{"formula": "GaNbO₄", "sg": "I-4m2, no. 119", "xc": "r²SCAN", "remark": "doubtful", "electron effective mass [m_0]": 0.57}
{"formula": "MgCu₂SiS₃Se", "sg": "Cm, no. 8", "xc": "HSE", "volume per atom [Å3/atom]": 19.7}
{"formula": "YScN₂", "sg": "R3m, no. 160", "xc": "PET-MAD-S 1.6 (machine-learned potential)", "remark": "without LO-TO splitting", "maximum zone-center phonon frequency (no LO-TO splitting) [cm⁻¹]": 607}
{"formula": "ScZrGe4", "sg": "F-43m", "xc": "GGA-PBEsol", "formation energy [eV atom⁻¹]": -0.15}
{"formula": "Ta₆AgAu₃", "sg": "Amm2, no. 38", "xc": "r²SCAN+SOC", "volume per atom [Å3/atom]": 17.5}
{"formula": "LuIr₂B₂N", "sg": "I4/mmm, no. 139", "xc": "HSE", "N(E) within ~0.4 eV of EF [states/eV per atom]": 0.115, "highest Gamma-point phonon wavenumber of the calculated cell [cm⁻¹]": 1219}
{"formula": "Hf3ScTi4Sb4", "sg": "I4mm", "xc": "MACE-MPA-0 (machine-learned potential)", "elastic constant C44 [GPa]": 44.68, "isotropic Poisson ratio (VRH)": 0.356, "vL (polycrystal) [km s⁻¹]": 4.364, "speed of sound (shear waves, polycrystal) [km s⁻¹]": 2.062, "Debye temperature from elastic wave velocities [K]": 254.2}
{"formula": "Mn7S3Te4", "sg": "Imm2", "xc": "GGA-PBEsol", "remark": "not the ground state", "B0 [GPa]": 32}